Calculated properties

crystal  theory  remark  result  observed
VPd2 on top of β-Ga2O3(100)  r2SCAN  -  interface energy 0.75 J/m²  -
TiCu2Al on top of In2AsP(001)  r2SCAN with HSE06 band edges  this method failed its lab check  electron barrier -0.18 eV; hole barrier 0.93 eV  -
cubic Th3P4(110)/zinc-blende AlSb(110)  r2SCAN+rVV10  -  work of separation 1.27 J/m²; shortest distance across 2.30 Å; interface dipole -0.50 eV  -
Fm-3m NbN(100) on P63mc MgTe(10-10)  r2SCAN+rVV10  this method failed a lab check: work of separation  work of separation 0.78 J/m²  -
rock-salt ThP(100)/orthorhombic AuSn4(010)  r2SCAN+rVV10  -  work of separation 1.37 J/m²; shortest distance across 3.29 Å; contact potential -1.48 eV  -
cubic BeSe(100) covered by orthorhombic ZnSiN2(010)  r2SCAN+rVV10 with HSE06 band edges  -  valence offset (film less substrate) -0.95 eV; conduction offset (film less substrate) 0.60 eV  -
Ag on top of GaN(000-1)  r2SCAN with HSE06 band edges  this method failed its lab check  electron barrier 3.09 eV; hole barrier 0.06 eV  Ag on GaN: Schottky barrier for electrons 0.82 eV (I-V)
trigonal TiTe2(0001)/cubic NbO(110)  r2SCAN+rVV10  -  work of separation 0.96 J/m²; shortest distance across 2.81 Å; contact potential 2.50 eV  -
SiC(10−10) (4H type) with a Rh(001) overlayer  r2SCAN+rVV10  this method failed its lab check  work of separation 4.02 J/m²; work of adhesion (at most twice the metal's surface energy) 4.02 J/m²; contact angle 72 degrees  -
junction between CdTe and Cd0.8125Mg0.1875Te, (001) orientation, at the in-plane lattice constant of Hg0.125Cd0.875Te  HSE06 + spin-orbit coupling  -  electron barrier from the first layer into the second 0.171 eV; hole barrier from the first layer into the second 0.118 eV; theoretical first layer's gap 1.266 eV; theoretical second layer's gap 1.554 eV  -
monoclinic GeS2(001)/trigonal La2O3(0001)  r2SCAN+rVV10  -  work of separation 0.44 J/m²; shortest distance across 1.86 Å; interface dipole 0.44 eV  -
NbPt2 on 3C-SiC(001)  r2SCAN  -  interface energy 1.69 J/m²  -
Au(111) on Ti-ended PbTiO3(100) (tetragonal perovskite structure)  r2SCAN+rVV10 with HSE06 band edges  -  electron barrier 1.53 eV  -
PtSb on ZnO(10-10)  r2SCAN with HSE06 band edges  this method failed its lab check  electron barrier 0.15 eV; hole barrier 2.35 eV  -
rhombohedral NiS(02-21)/tetragonal AgTaF6(110)  r2SCAN+rVV10  this method failed a lab check: work of separation  work of separation 0.50 J/m²  -
hexagonal Hf(10-11)/cubic SrZrO3(110)  r2SCAN+rVV10  -  shortest distance across 2.05 Å; interface dipole 1.41 eV  -
Lu0.8Sc0.2O1.5 deposited on GaN  r2SCAN  a learned potential made the glass  insulator density 8.236 g/cm³; insulator's optical permittivity 3.733  -
junction between Si0.09375Ge0.90625 and Si0.6875Ge0.21875Sn0.09375, (001) orientation, at the in-plane lattice constant of Ge  HSE06 + spin-orbit coupling  -  electron barrier from the first layer into the second -0.370 eV; hole barrier from the first layer into the second 0.292 eV; theoretical first layer's gap 0.776 eV; theoretical second layer's gap 0.699 eV  -
F-43m GaP(110) on P63/mmc BN(0001)  r2SCAN+rVV10  -  work of separation 0.26 J/m²; shortest distance across 3.43 Å; interface dipole 0.20 eV  -
cubic TiC(100)/tetragonal CuBSe2(110)  r2SCAN+rVV10  this method failed a lab check: work of separation  work of separation 0.57 J/m²  -
PtTe2 on top of O-terminated diamond(111)  r2SCAN  -  interface energy -0.61 J/m²  -
Nb4N5 on GaN(000-1)  r2SCAN  -  interface energy 0.96 J/m²  -
cubic Ge(100) covered by cubic Si(100), fit 2  r2SCAN+rVV10 with HSE06 band edges  -  valence offset (film less substrate) -0.90 eV  the interface of Si with Ge: valence band offset 0.83 eV (in size, film, Ge pseudomorphically strained on Si, X-ray photoelectron spectroscopy)
Pm-3m LaMg(100) on Fm-3m TaC(100)  r2SCAN+rVV10  -  work of separation 1.94 J/m²; shortest distance across 2.60 Å; contact potential -1.07 eV  -